We ran ωB97X-D3(BJ) on the reactant complex of the gas-phase protolysis Ta(CH3O)3(NH2)2 + NH3 → Ta(CH3O)2(NH2)3 + CH3OH (singlet) and found that its d(Ta–O) for the bond broken by the reaction is 1.95 Å, its Mayer bond order of the reaction's scissile Ta–O bond is 1.01, its d(H–N) for the bond broken by the reaction is 1.01 Å, its Mayer bond order of the reaction's scissile H–N bond is 0.96, its distance between the Ta and N atoms that become bonded in the reaction is 2.38 Å and its Ta-N Mayer bond order (bond formed by the reaction) is 0.37.